the Ti-Mo-Ru compound TiMo2Ru3 in P4/mmm, #123 (at the lattice parameters of TiTa2Ru3) was studied in r2SCAN, where its average nearest-neighbor distance equals 2.690 angstrom and its Mo-site bond length averaged over the 14 nearest neighbours equals 2.914 angstrom.

LiAg2Si in Fm-3m (on the lattice of LiCu2Si) was studied in r2SCAN, where its average nearest-neighbor distance equals 2.468 angstrom and its Ag-site bond length averaged over the 8 nearest neighbours equals 2.468 angstrom.

Within PBEsol, ZnV2O6 (zinc vanadium oxide) in C2, #5 (+1.5% biaxial strain in (100), no Poisson relaxation) is found to have an average nearest-neighbor distance of 1.739 angstrom, a d_min(O–first shell) of 1.651 angstrom and a first-shell O bond distance (max.) of 1.976 angstrom.

Within PBEsol, Lu2RuP (lutetium ruthenium phosphide) in Amm2, #38 (at the lattice parameters of La2RuP) is found to have an average nearest-neighbor distance of 2.738 angstrom and a Lu-site bond length averaged over the 7 nearest neighbours of 3.042 angstrom.

the Ti-Ni-Ag compound Ti4NiAg in P4/mmm, #123 (at the lattice parameters of Ti4NiCu) was studied in r2SCAN, where its average nearest-neighbor distance equals 2.654 angstrom and its Ag-site bond length averaged over the 12 nearest neighbours equals 2.857 angstrom.

SrAgSi (strontium silver silicide) in P6_3/mmc, #194 (at the lattice parameters of SrCuSi) was studied in r2SCAN, where its average nearest-neighbor distance equals 2.682 angstrom and its Ag-site bond length averaged over the 3 nearest neighbours equals 2.357 angstrom.

Within PBEsol, TiNbAl2 in Fm-3m (on the lattice of TiNbRu2) is found to have an average nearest-neighbor distance of 2.679 angstrom and an Al-site bond length averaged over the 8 nearest neighbours of 2.679 angstrom.

RuSi (ruthenium silicide) in Pnma, #62 (at the lattice parameters of NiSi) was studied in r2SCAN, where its average nearest-neighbor distance equals 2.315 angstrom and its Ru-site bond length averaged over the 10 nearest neighbours equals 2.478 angstrom.

Within r2SCAN, Al1 As1 Bi1 Ga1 in Pmc2_1, #26 (at the lattice parameters of GaAlAsSb) is found to have an average nearest-neighbor distance of 2.501 angstrom and a Bi-site bond length averaged over the 4 nearest neighbours of 2.674 angstrom.

Within r2SCAN, Cs1 F6 Na1 Se1 in P312, #149 (+2% biaxial strain in (0001), no Poisson relaxation) is found to have an average nearest-neighbor distance of 2.118 angstrom, a d_min(Cs–first shell) of 3.052 angstrom and a first-shell Cs bond distance (max.) of 3.052 angstrom.

Within r2SCAN, AlN in Fm-3m (+2.4% biaxial strain in the (001) plane, other dimensions held) is found to have an average nearest-neighbor distance of 2.017 angstrom, a d_min(Al–first shell) of 2.017 angstrom and a first-shell Al bond distance (max.) of 2.065 angstrom.

Ta2NbCN2 in Pm (+4.5% shear strain between [100] and [010]) was studied in r2SCAN, where its average nearest-neighbor distance equals 2.074 angstrom, its d_min(Ta–first shell) equals 2.029 angstrom and its first-shell Ta bond distance (max.) equals 2.217 angstrom.

Within r2SCAN, Pb4SnS3Se2 in Imm2 (-3% biaxial strain in the (100) plane, other dimensions held) is found to have an average nearest-neighbor distance of 2.916 angstrom, a d_min(Se–first shell) of 2.928 angstrom and a first-shell Se bond distance (max.) of 3.038 angstrom.

Fe2 O6 Sb1 Sc1 in R3, #146 (at the lattice parameters of ScSbNi2O6) was studied in r2SCAN, where its average nearest-neighbor distance equals 1.993 angstrom and its Fe-site bond length averaged over the 6 nearest neighbours equals 2.115 angstrom.

Mg1 O6 Sr1 W1 Y1 in Cm, #8 (at the lattice parameters of CaMgYWO6) was studied in r2SCAN, where its average nearest-neighbor distance equals 2.029 angstrom and its Sr-site bond length averaged over the 5 nearest neighbours equals 2.490 angstrom.

CaAs2O6 in C2/m was studied in PBEsol (remark: doubtful), where its average nearest-neighbor distance equals 1.748 angstrom, its unit-cell edge length a equals 10.91 angstrom, its lattice parameter c equals 6.494 angstrom and its lattice parameter β (conventional cell) equals 103.0 °.

Within HSE06, BaCa2Br6 (barium calcium bromide) in P-31m, #162 (+2.4% uniaxial deformation along [0001], cell otherwise fixed) is found to have an average nearest-neighbor distance of 2.958 angstrom, a d_min(Br–first shell) of 2.917 angstrom and a first-shell Br bond distance (max.) of 3.282 angstrom.

the Au-Ni-Sn compound AuNiSn in P4/nmm, #129 (at the lattice parameters of CuNiSn) was studied in r2SCAN, where its average nearest-neighbor distance equals 2.584 angstrom and its Au-site bond length averaged over the 9 nearest neighbours equals 2.655 angstrom.

Within PBEsol, Zr4CoPd in P4/mmm (on the lattice of Ti4CoPd) is found to have an average nearest-neighbor distance of 2.611 angstrom and an average distance from the Zr site to its first coordination shell of 2.842 angstrom.

the Nb-Zn-Ga compound NbZn2Ga in P4/mmm, #123 (-2.25% uniaxial deformation along [100], cell otherwise fixed) was studied in r2SCAN, where its average nearest-neighbor distance equals 2.712 angstrom, its d_min(Ga–first shell) equals 2.712 angstrom and its first-shell Ga bond distance (max.) equals 2.779 angstrom.

Within r²SCAN+D3(BJ), LuSbI6 in C2 (+2% biaxial strain in the (001) plane, other dimensions held) is found to have an average nearest-neighbor distance of 2.990 angstrom, a d_min(Lu–first shell) of 2.982 angstrom and a first-shell Lu bond distance (max.) of 2.985 angstrom.

As1 Ga2 In2 N3 in Pmm2, #25 (+3.6% biaxial strain in (010), no Poisson relaxation) was studied in r2SCAN, where its average nearest-neighbor distance equals 2.154 angstrom, its d_min(N–first shell) equals 2.063 angstrom and its first-shell N bond distance (max.) equals 2.222 angstrom.

AgVF6 in C2/m (+2% uniaxial strain along [010], other dimensions held) was studied in PBEsol, where its average nearest-neighbor distance equals 1.860 angstrom, its d_min(F–first shell) equals 1.790 angstrom and its first-shell F bond distance (max.) equals 1.795 angstrom.

the Ti-Pt-Al compound TiPtAl in P6_3/mmc, #194 (+2.4% uniaxial deformation along [11-20], cell otherwise fixed) was studied in r2SCAN, where its average nearest-neighbor distance equals 2.609 angstrom, its d_min(Al–first shell) equals 2.553 angstrom and its first-shell Al bond distance (max.) equals 2.925 angstrom.